Within DFT-r2SCAN, a P-for-Ti substitution in orthorhombic Ti2CaO4 (Cmcm, No. 63) (dopant: P, 25%) is found to have an average nearest-neighbor distance at the 6-coordinate dopant site of 2.497 Å and a lattice volume change on a per-atom basis of 10.29 %.
Within DFT-r2SCAN, an Ag-for-Cd substitution in gamma-H2CdO2 (1 out of 6) (remark: doubtful: the result may have an error that comes from the set-up or the analysis) is found to have an average nearest-neighbor distance at the 6-coordinate dopant site of 2.323 Å.
Within DFT-r2SCAN, Zn substituting for In in Tl3In2I5 (C2/m) (1 in 6) is found to have an average nearest-neighbor distance at the 6-coordinate dopant site of 3.206 Å and a lattice volume change on a per-atom basis of -2.371 %.
Within DFT-r2SCAN, a Mn-for-Cr substitution in monoclinic GaCrTa (C2/m, No. 12) (1 out of 12) (remark: doubtful: the cells may differ in a second way, such as a distortion that only some of them made, so their differences needn't come from the stated change) is found to have an average nearest-neighbor distance at the 6-coordinate dopant site of 2.448 Å.
Ga substituting for Cd (site 1 of 2) in CdSbO3 (R3) (1 in 8) was studied in DFT-PBEsol, where its average nearest-neighbor distance at the 6-coordinate dopant site equals 2.081 Å and its lattice volume change on a per-atom basis equals -1.937 %.
Within DFT-HSE06, Hf substituting for Ca in CaSnO3 (R-3) (1 in 6) is found to have an average nearest-neighbor distance at the 6-coordinate dopant site of 2.129 Å and a lattice volume change on a per-atom basis of 0.971 %.
Within DFT-r2SCAN, a Fe-for-Si substitution in ilmenite-type zinc metasilicate (R-3, No. 148) (1 out of 8) (remark: doubtful) is found to have an average nearest-neighbor distance at the 6-coordinate dopant site of 1.921 Å and a lattice volume change on a per-atom basis of 1.396 %.
Within DFT-PBEsol, a Cl-for-N substitution in antiperovskite tetracobalt nitride (1 out of 8) (remark: doubtful: a label or description may not fit the structure that was computed) is found to have an average nearest-neighbor distance at the 6-coordinate dopant site of 2.236 Å.